Calculated properties

- K-doped polar orthorhombic ZrO2 (Pca2₁) with K on 6.25% of cation sites and charge-compensating vacancies on 4.69% of O sites, stress-free, Zr30K2O61 SQS supercell, one configuration: GGA-PBEsol (remark: not checked against measurements; a more distorted form of the stress-free polar phase is lower) Hill bulk modulus 178 GPa, Hill shear modulus 85 GPa
- diamond cubic silicon (space group Fd-3m), substitutional O impurity, zero net charge, vacancy-interstitial-type complex with oxygen off-center, concentration 1x10^20 cm^-3: HSE06 (partly with r2SCAN force constants) + T-matrix and Boltzmann transport (remark: the same calculation in r2SCAN missed its lab check; from a small supercell, whose images affect the defect strongly) lattice thermal conductivity at 200 K 70.8 W/(m K), lattice thermal conductivity at 400 K 43.8 W/(m K), lattice thermal conductivity at 600 K 33.4 W/(m K)
- low quartz (silica), Hg dopant on a Si site, total spin moment of 0 μB in the 0 charge state and 1 μB in the -1 charge state, with a metastable structure in the 0 charge state: HISS + one-dimensional multiphonon theory with HSE06 coupling (remark: a lower electronic state was found; one vibration describes it poorly; other routes probably dominate; depends on where the coupling is taken; such values missed their lab check badly, and real capture can be far faster) direct multiphonon capture cross-section at 300 K (hole capture at charge -1) 1.1e-19 cm²
- tetragonal KIn4 (space group I4/mmm), structure optimized with r2SCAN: LAK + Boltzmann transport with a constant mean free path (remark: not checked against measurements) transverse orbital magnetoresistance Δρ/ρ (averaged over three axes, with field times mean free path at 100 T nm) 3.1 %, transverse orbital magnetoresistance Δρ/ρ (averaged over three axes, with field times mean free path at 1000 T nm) 73 %, longitudinal orbital magnetoresistance Δρ/ρ (averaged over three axes, with field times mean free path at 100 T nm) 1.3 %, longitudinal orbital magnetoresistance Δρ/ρ (averaged over three axes, with field times mean free path at 1000 T nm) 18 %
- In-Ga-Zn oxide (amorphous, 5:1:6 metal atomic ratio), In atom (neighbours O at 2.01, 2.06, 2.19, 2.20 and 2.40 Å; nearest metal In at 3.17 Å; 3.94 Å from the defect) at an O vacancy holding two H (charge +1; as one H on metal and a hydroxyl; the missing O was bonded to 2 In and 1 Ga; nearest metals Ga at 1.9 Å, In at 2.4 Å, In at 2.5 Å, Zn at 3.2 Å and Zn at 3.7 Å): HSE06 on r2SCAN geometries (remark: a learned potential made the glass; this form is never the stable one in HSE06) net s spin on the atom (in its PAW sphere) 0.003 electrons, net p spin on the atom (in its PAW sphere) 0.001 electrons, net d spin on the atom (in its PAW sphere) 0.000 electrons
- Ca-doped SrTiO3 perovskite (4 Ca replacing Sr per 8 f.u.), single quasirandom Pm structure, (001) thin film at a biaxial misfit strain of 0%, pseudocubic lattice parameters a ≤ b: GGA-PBEsol (remark: the same calculation in r2SCAN+rVV10 missed its lab check; the perovskite cell's tilts and polarity may come from its cation order; for one orientation of the dopants; the cell is polar, so this may be a frozen ferroelectric's response; r2SCAN+rVV10 missed a lab check of how strain shifts anatase's soft mode; omits the quantum motion that keeps real SrTiO3 non-polar) soft-mode frequency along a 63 cm-1, soft-mode frequency along b 42 cm-1, soft-mode frequency along c 95 cm-1, soft-mode share of the ionic permittivity along a 0.15, soft-mode share of the ionic permittivity along b 0.24, soft-mode share of the ionic permittivity along c 0.57
- Be + Rh system (two neutral atoms in free space), lowest state found, impact parameter b = 0, vs. Ecm: scalar-relativistic Hartree-Fock (remark: not checked against measurements) distance of closest approach (at 3 eV) 1.450 Å, distance of closest approach (at 10 eV) 1.230 Å, distance of closest approach (at 30 eV) 1.001 Å, distance of closest approach (at 100 eV) 0.757 Å, distance of closest approach (at 300 eV) 0.545 Å, distance of closest approach (at 1000 eV) 0.3564 Å
- gaseous Te(NH2)(NEtMe)⁻, doublet, anion of: amido(ethylmethylamido)tellurium: ωB97X-D3(BJ) Hirshfeld charge on the Te atom -0.17 e, Hirshfeld charge on the amido ligand -0.34 e, Hirshfeld charge on the ethylmethylamido ligand -0.49 e, Hirshfeld spin population on the Te atom 0.51, Hirshfeld spin population on the amido ligand 0.24, Hirshfeld spin population on the ethylmethylamido ligand 0.26
- NH3(ads) on Ru(0001) precovered with cyclopentadienyl (Cp) groups at 1.3 per nm², in-plane cell area 1.59 nm²: RPBE//rev-vdW-DF2 (remark: the same calculation in rev-vdW-DF2 missed its lab check on clean surfaces; the clean surface's cell may differ in width) change in adsorption energy from the clean surface (positive if weaker) 0.18 eV
- antimony-doped wurtzite GaN (25% of cation sites), stress-free, Ga36Sb12N48 SQS supercell, one configuration: r2SCAN+rVV10 (remark: not checked against measurements; functionals disagree widely) electromechanical coupling kt² 0.2 %
- added Ru atom in a-HfSiO4, mean over the most stable site of each cell: DD-PBE0 on r2SCAN geometries (remark: not checked against measurements; a learned potential made the glass) transition level above valence band (+4/+3) 1.62 eV, transition level above valence band (+3/+2) 2.80 eV, transition level above valence band (+2/+1) 4.27 eV, transition level above valence band (+1/0) 4.76 eV, transition level above valence band (0/-1) 5.23 eV
- tetragonal (P42/nmc) Hf0.5Zr0.5O2 with Ge on 25% of the cation sites, stress-free, one quasi-random Hf12Zr12Ge8O64 cell: HSE (remark: not checked against measurements; the tetragonal cell is distorted, and is tetragonal only on average) calculated band gap (counting any defect levels) 5.43 eV
- monoanion [Nb(O2)3(H2O)]⁻ in water solution, roughly capped octahedral, singlet, ligand bound by 6 O; ligand, in any protonation state: peroxide: B3LYP-D4/C-PCM with no outer waters shortest bond length from Nb to the ligand's O 1.949 Å, longest bond length from Nb to the ligand's O 2.005 Å, bond length from Nb to water 2.229 Å
- amorphous Al2O3 between TaN(001) electrodes with 4.8 more O per nm², O atom (bonded to 4 Al at 1.82 to 1.96 Å; 4.3 Å into the amorphous Al2O3 from the electrode's outer plane) in a stack: r2SCAN ΔSCF (remark: atoms' shifts narrowly missed their lab check; one small model of the interface; the stack has a lower, rebuilt form; the oxide's binding energies are probably too high) core-level O 1s binding energy (from the Fermi level, calibrated to one measured line) 531.96 eV
- restructured a-Al2O3 with OH groups after adsorption of 5.4 HF molecules per nm², surface area of 1.11 nm² per cell: r2SCAN+rVV10 (remark: a rebuilt layer, which a real surface needn't reach; one patch of a glass that a learned potential made) mean Bader charge before the modification (surface Al bonded to 1 F of the added atoms) 2.59 e, mean Bader charge after the modification (surface Al bonded to 1 F of the added atoms) 2.61 e, mean length of the intact back bonds to O before the modification (surface Al bonded to 1 F of the added atoms) 1.873 Å, mean length of the intact back bonds to O after the modification (surface Al bonded to 1 F of the added atoms) 1.884 Å
- gas-phase dissociation iPrOH → CH3CH(CH2)OH + H, parent molecule: isopropanol: CCSD(T)//ωB97X-D3(BJ) (remark: not checked against measurements) bond dissociation energy at 0 K 4.34 eV
- Σ5 (310) symmetric tilt grain boundary about the [001] axis in L12 Al3Sc, with Cu substituting for Al, solute coverage of 1.89 nm⁻²: PBEsol + Landauer transport (remark: the same calculation in r2SCAN missed its lab check on pure metals' clean boundaries; may not be converged) specific resistance added to the clean boundary's 0.12 fΩ m², specific resistance 1.88 fΩ m², mean electron reflection probability 52.2 %, Landauer conductance per area 0.2776 ×10¹⁵ S/m²
- amorphous In-Zn oxide (In:Zn = 2:1), In atom (bonded to 6 O at 2.07 to 2.56 Å), defect-free, quenched sample 2: r²SCAN (remark: such values missed their lab check, which had only other elements; a learned potential made the glass) quadrupole coupling C_Q of ¹¹⁵In 278 MHz, field-gradient asymmetry η 0.50
- amorphous InGaZnO4, In atom (bonded to 4 O and 1 H; to 5 O without the defect; 1.88 Å from the defect) at interstitial H (charge -1; as H on metal; nearest metals Ga at 1.8 Å, In at 1.9 Å, Ga at 2.7 Å, Zn at 3.0 Å and In at 3.1 Å): LAK on r2SCAN geometries (remark: such values missed their lab check, which had only other elements; a learned potential made the glass; usually not the lowest form at this charge) quadrupole coupling C_Q of ¹¹⁵In -204 MHz
- gaseous [Zr(iPr)4]2: PBE0-D3(BJ) shortest Zr-C distance (centre to ligand) 2.233 Å, longest Zr-C distance (centre to ligand) 2.248 Å, intrinsic atomic orbital charge on the central Zr 1.40 e, Bader charge on the central Zr 2.14 e, distance between the two central atoms 4.970 Å
- polar Pca2₁ phase of ZrO2 with 12.5 cat.% La and F on 6.25% of anion sites, stress-free, Zr28La4O60F4 SQS supercell, one configuration: r2SCAN+rVV10 effective coordination number of F 2.7, mean bond length of F 2.245 Å
- isolated TiO2(100) slab of 8 cation layers cleaved from bulk anatase (I41/amd), 2 by 1 cell, each surface having taken up 10 H2O for every 72 Å²: PBEsol on r2SCAN+rVV10 geometries (remark: not checked against measurements; these methods wrongly put other TiO2 phases below rutile) energy relative to the bulk rutile (P42/mnm) phase and free H2O at 0 K -362.6 meV per cation, energy of the crystal that it was cut from relative to the bulk rutile (P42/mnm) phase -63.4 meV per cation
- amorphous Ga2O3, O atom (bonded to 3 Ga at 1.83 to 1.91 Å) (the lower in coupling of 2 such), no defects, quench #2: LAK on r2SCAN geometries (remark: such values missed their lab check; a learned potential made the glass) quadrupole coupling C_Q of ¹⁷O 5.17 MHz
- bare GaAs(110), O atom (in O2; bonded to O, and to As of the surface) of reacted O3 (split into O2 (on As and Ga) and O (on Ga)), coverage 0.74 per nm²: r2SCAN+rVV10 (remark: other products may be lower) bond length O-O 1.50 Å, bond length O-As (to the surface) 1.87 Å, height above the adsorbate-free surface's top heavy atom 2.0 Å
- otherwise H-passivated Si(001)-2×1 surface, reaction SiHCl3(g) → SiHCl2* + Cl* (dissociative adsorption) at neighbouring atoms of two dimers in one row (bare Ge and bare Ge), A = 2.36 nm² per surface cell: transition-state theory on r2SCAN+rVV10 (remark: this method missed its lab check on barriers) log10 of the rate constant of crossing the barrier in s⁻¹ (from the adsorbed state, 800 °C) 10.5, log10 of the rate constant of crossing the barrier in s⁻¹ (from the adsorbed state, 1000 °C) 10.7
- O vacancy near the interface of HfO2/SiO2 on Si(001), 2.6 Å into the amorphous SiO2 from interface 3, the second interface of SiO2 with HfO2, at a site bonded to 1 Hf + 1 Si, Fermi level at the VBM of Si, against O2 molecules: HISS (remark: one site in one model; not checked against measurements) formation energy (charge +2) 5.60 eV, formation energy (charge +1) 6.09 eV, formation energy (charge 0) 6.67 eV
- clean Cu(111) surface, MoCl5 adsorbed on a full inhibitor layer of butanethiol (bound by BuSH → C4H9S* + ½ H2; 6.1 per nm²), less one molecule per cell,, A = 1.48 nm² per cell: rev-vdW-DF2//r2SCAN+rVV10 (remark: not checked against measurements; it binds more strongly between the inhibitors; the adsorbed precursor is ionized, so this holds only at about one per cell) molecular adsorption energy (negative if bound) -1.38 eV
- monoclinic zirconia, Nb–C defect pair (Nb_Zr–C_O), charge state -1, 4-fold coordinated O site, C1 symmetry: r²SCAN bond length C-Nb (at the defect) 1.932 Å, net spin moment 0 μB
- non-crystalline Ga-Zn oxide of metal composition Ga:Zn = 1:2, O atom (bonded to 1 Ga and 2 Zn at 1.78 to 1.93 Å), no defects, quench #2: r2SCAN with semicore states (remark: such values missed their lab check; a learned potential made the glass) quadrupole coupling C_Q of ¹⁷O 5.13 MHz
- elementary step SiCl3N(C(CH3)(NCH3))(CH3)* → SiCl3* + Me-amd* on the silicon-terminated (111) surface of CoSi2, Me-amd: N,N'-dimethylacetamidinate: harmonic transition-state theory on r2SCAN+rVV10//rev-vdW-DF2 (remark: the same calculation in rev-vdW-DF2 missed its lab check on barriers; a lower, chelated state may have been missed; only an estimate, as no saddle converged) log10 of the forward rate constant in s⁻¹ (200 °C) 4.9, log10 of the forward rate constant in s⁻¹ (300 °C) 6.7, log10 of the forward rate constant in s⁻¹ (400 °C) 8.0
- entrance-channel complex of the gas-phase Ir(CH2CHCH2)(CO)3 + AlCl3 → IrCl(CO)3 + Al(CH2CHCH2)Cl2 exchange reaction, spin multiplicity 1: ωB97X-D3(BJ) Ir-C distance (bond that the reaction breaks) 2.17 Å, Ir-C Mayer bond order (bond that the reaction breaks) 1.78, Al-Cl distance (bond that the reaction breaks) 2.13 Å, Al-Cl Mayer bond order (bond that the reaction breaks) 1.11, Ir-Cl distance (bond that the reaction forms) 3.81 Å, Ir-Cl Mayer bond order (bond that the reaction forms) 0.00
- 4H-SiC (space group P63mc), Be on C's site, on the quasi-cubic site of C, net spin 1 μB at charge -1 and 0 μB at charge -2: r2SCAN + one-dimensional multiphonon theory with HSE06 coupling (remark: the same atoms are lower as another defect; such values missed their lab check badly, and real capture can be far faster) direct multiphonon capture cross-section at 300 K (electron capture at charge -1) 6.3e-20 cm²